crystal  symmetry  system  theory  result
YInSe2  R3m  -  DFT-PBEsol  lowest optical phonon at the zone centre (negative if imaginary) 48.64 cm⁻¹; mean lattice thermal conductivity at 300 K 0.804 W/(m K); lattice thermal conductivity across the c axis at 300 K 0.957 W/(m K); lattice thermal conductivity along the c axis at 300 K 0.500 W/(m K); mean lattice thermal conductivity at 300 K with a single isotope of each element 0.806 W/(m K)
tetragonal ordered Mg₀.₅Zn₀.₅Zr  P4/mmm  -  SG4  lowest optical phonon at the zone centre (negative if imaginary) 95.20 cm⁻¹
tetragonal ordered K₀.₂₅Rb₀.₇₅AgSe  I4mm  +3.6% shear strain between [001] and [110]  MACE-MPA-0 (machine-learned potential)  lowest optical phonon at the zone centre (negative if imaginary) 32.31 cm⁻¹
monoclinic SbS₂  C2/m  -  PET-OMat-S+D3(BJ) (machine-learned potential)  lowest optical phonon at the zone centre (negative if imaginary) 52.85 cm⁻¹
rhombohedral GaIr₃YGd  R3m  at 8 GPa  DFT-PBEsol  lowest optical phonon at the zone centre (negative if imaginary) 56.07 cm⁻¹
trigonal Al₉CuRu₂  P3̄m1  -  PET-OMat-S (machine-learned potential)  lowest optical phonon at the zone centre (negative if imaginary) 80.51 cm⁻¹
rhombohedral IrBaGe₂  R3̄m  -  HSE12s  lowest optical phonon at the zone centre (negative if imaginary) -38.51 cm⁻¹
wurtzite BeS  P6₃mc  -  PET-OMat-S (machine-learned potential)  lowest optical phonon at the zone centre (negative if imaginary) 164.3 cm⁻¹; mean lattice thermal conductivity at 300 K 121.1 W/(m K); lattice thermal conductivity across the c axis at 300 K 123.7 W/(m K); lattice thermal conductivity along the c axis at 300 K 116.0 W/(m K); mean lattice thermal conductivity at 300 K with a single isotope of each element 129.4 W/(m K)
Cd2GeS4  I-4  -  DFT (r2SCAN)  lowest optical phonon at the zone centre (negative if imaginary) 63.97 cm⁻¹
cubic Ga₄InMgS₈  F4̄3m  -3% uniaxial strain along [111]  DFT-PBEsol  lowest optical phonon at the zone centre (negative if imaginary) 63.36 cm⁻¹
monoclinic Ge₃Si₆C  Cm  -  DFT-PBEsol  lowest optical phonon at the zone centre (negative if imaginary) 92.02 cm⁻¹
rhombohedral MoSe₂  R3̄m  -  rVV10  lowest optical phonon at the zone centre (negative if imaginary) 145.5 cm⁻¹
HfSn2GeO8  Cmm2  -  DFT-PBEsol  lowest optical phonon at the zone centre (negative if imaginary) 90.99 cm⁻¹; mean electronic relative permittivity 4.672; mean lattice thermal conductivity at 300 K 18.45 W/(m K); mean lattice thermal conductivity at 300 K with a single isotope of each element 18.82 W/(m K); long-wavelength refractive index (mean over directions) 2.162
tetragonal PbTa₂  I4/mmm  -  DFT (LDA)  lowest optical phonon at the zone centre (negative if imaginary) 120.1 cm⁻¹
Mg4GeSe5  I4/m  +1.5% biaxial strain in the (001) plane  DFT (r2SCAN)  lowest optical phonon at the zone centre (negative if imaginary) -54.15 cm⁻¹
monoclinic ThCdBr₆  C2/m  -  r2SCAN+D3(BJ)  lowest optical phonon at the zone centre (negative if imaginary) 37.86 cm⁻¹
orthorhombic Pd₅Mg  Cmmm  at 3 GPa  EAM (force field)  lowest optical phonon at the zone centre (negative if imaginary) 112.8 cm⁻¹
In4Al2As3P3  P3m1  -  PET-OMat-S (machine-learned potential)  lowest optical phonon at the zone centre (negative if imaginary) 33.15 cm⁻¹; mean lattice thermal conductivity at 300 K 16.94 W/(m K); lattice thermal conductivity across the c axis at 300 K 18.95 W/(m K); lattice thermal conductivity along the c axis at 300 K 12.92 W/(m K); mean lattice thermal conductivity at 300 K with a single isotope of each element 16.97 W/(m K)
trigonal ordered AgGaS₀.₅Te₁.₅  P3m1  -  r2SCAN+D3(BJ)  lowest optical phonon at the zone centre (negative if imaginary) -48.61 cm⁻¹
tetragonal Hg₂CuBS₄  I4̄  -  DFT-PBEsol  lowest optical phonon at the zone centre (negative if imaginary) 35.01 cm⁻¹
cubic ZnAuYLa  F4̄3m  -  PBEsol+SOC  lowest optical phonon at the zone centre (negative if imaginary) 59.99 cm⁻¹
tetragonal SnHgCu₂S₄  I4̄2m  -  DFT-PBEsol  lowest optical phonon at the zone centre (negative if imaginary) 45.14 cm⁻¹
rhombohedral LaBaNO  R3m  -  DFT (r2SCAN)  lowest optical phonon at the zone centre (negative if imaginary) 56.99 cm⁻¹
CsRb3Sr2Ca2As4  Fmm2  at 0.5 GPa  DFT (r2SCAN)  lowest optical phonon at the zone centre (negative if imaginary) 31.98 cm⁻¹; mean electronic relative permittivity 5.315; long-wavelength refractive index (mean over directions) 2.305